Calculated properties

formula; space group; system; theory; remark; result
Fe2Co; I4/mmm; -; DFT-PBEsol; -; "density of states within about 0.4 eV of the Fermi level 0.684 states/eV per atom; spin polarisation near the Fermi level -30.36 %; largest spin moment on one atom 2.620 μB"
Mo3Co2N; P4132; neutral N vacancy, 24-atom cell; r2SCAN+rVV10; -; "density of states within about 0.4 eV of the Fermi level 0.863 states/eV per atom; spin polarisation near the Fermi level -33.46 %; net spin moment of the cell 11.79 μB; largest spin moment on one atom 1.747 μB"
Pt2GaSi; P21/m; neutral vacancy on the Si sublattice (V_Si), 32 atoms per supercell; v2-sregTM; -; density of states within about 0.4 eV of the Fermi level 0.309 states/eV per atom
Co5Pt3Pd2; P4/mmm; substitutional Au impurity at the Co site (Au_Co) (next to 4 Co, 4 Pd and 4 Pt), doped with 10% gold; DFT (LDA); -; "density of states within about 0.4 eV of the Fermi level 1.319 states/eV per atom; spin polarisation near the Fermi level -59.64 %; net spin moment of the cell 20.01 μB; largest spin moment on one atom 1.883 μB"
Lu5Sn3O; Fmmm; -; DFT-HSE06; -; density of states within about 0.4 eV of the Fermi level 0.467 states/eV per atom
BAl4PSb4; Cm; -; DFT (LDA); -; density of states within about 0.4 eV of the Fermi level 0.044 states/eV per atom
Hf3Ta4NbC8; P2/m; substitutional Sc impurity at the Ta site (Sc_Ta) (site 1 of 3), 1 out of 8; DFT-PBEsol; -; density of states within about 0.4 eV of the Fermi level 0.258 states/eV per atom
NbRh; Pmma; substitutional Ti impurity at the Nb site (Ti_Nb) (site 2 of 2), 1 out of 12; r2SCAN+SOC; doubtful: the cells may differ in a second way, such as a distortion that only some of them made, so their differences needn't come from the stated change; density of states within about 0.4 eV of the Fermi level 0.678 states/eV per atom
NbW3S2Se6; Imm2; neutral Se antisite on the W site (Se_W) (next to 4 S and 2 Se), 24 atoms per supercell; rVV10; -; density of states within about 0.4 eV of the Fermi level 0.269 states/eV per atom
Ga4Al4N7As; Cm; neutral O in an interstitial position (O_i), 32 atoms per supercell; DFT-PBEsol; -; density of states within about 0.4 eV of the Fermi level 0.008 states/eV per atom
ZrAg2In; Fm-3m; neutral vacancy on the In sublattice (V_In), 32 atoms per supercell; r2SCAN+SOC; -; density of states within about 0.4 eV of the Fermi level 0.369 states/eV per atom
AuSnSb; R3; -; DFT-HSE06; -; density of states within about 0.4 eV of the Fermi level 0.384 states/eV per atom
Sc3CuZn3Si2; P31m; Ga substituting for Si, 1 in 6; DFT-HSE06; -; density of states within about 0.4 eV of the Fermi level 0.244 states/eV per atom
Ti4InSiC2; P-6m2; substitutional Ge impurity at the C site (Ge_C), 1 out of 8; DFT-r2SCAN; -; density of states within about 0.4 eV of the Fermi level 0.412 states/eV per atom
Mg4Rh2AuCu; R-3m; neutral vacancy on the Rh sublattice (V_Rh), 32 atoms per supercell; DFT-HSE06; -; density of states within about 0.4 eV of the Fermi level 0.326 states/eV per atom
LaPtGeSi; P21/m; -; DFT-PBEsol; -; density of states within about 0.4 eV of the Fermi level 0.365 states/eV per atom
W3VS5Se3; P3m1; neutral H in an interstitial position (H_i), 36 atoms per supercell; DFT (LDA); -; "density of states within about 0.4 eV of the Fermi level 0.169 states/eV per atom; net spin moment of the cell 0.002 μB; largest spin moment on one atom 0.001 μB"
BaAg3Te3; R-3; neutral vacancy on the Te sublattice (V_Te), 28 atoms per supercell; DFT-r2SCAN; -; density of states within about 0.4 eV of the Fermi level 0.441 states/eV per atom
Ca2Au3Zn4Al; P-4m2; neutral vacancy on the Zn sublattice (V_Zn) (site 3 of 3), 30 atoms per supercell; optB88-vdW; -; density of states within about 0.4 eV of the Fermi level 0.417 states/eV per atom
Mo5Cr3N8; Pmm2; neutral B interstitial, 32-atom cell; DFT-PBEsol; -; "density of states within about 0.4 eV of the Fermi level 0.505 states/eV per atom; spin polarisation near the Fermi level -0.62 %; net spin moment of the cell 0.409 μB; largest spin moment on one atom 0.498 μB"
Zr3TiTe8; R-3m; -; TM; doubtful; density of states within about 0.4 eV of the Fermi level 0.349 states/eV per atom
Cu4GaP10; R3m; neutral P vacancy (site 2 of 4), 30-atom cell; DFT-r2SCAN; -; density of states within about 0.4 eV of the Fermi level 0.232 states/eV per atom
Nb2Si3C5; P3m1; neutral vacancy on the C sublattice (V_C) (site 1 of 5), 40 atoms per supercell; r2SCAN+rVV10; -; density of states within about 0.4 eV of the Fermi level 0.305 states/eV per atom
Nb4O5; P42/nmc; substitutional Hf impurity at the Nb site (Hf_Nb), 1 out of 16; HSEsol; -; density of states within about 0.4 eV of the Fermi level 0.183 states/eV per atom